Simulation summary

TlUO₃Cl [P2₁/m] | r²SCAN + SOC | valence spin splitting 0.00 meV | valence spin splitting coefficient α 0.00 eV Å | conduction spin splitting 0.00 meV | conduction spin splitting coefficient α 0.00 eV Å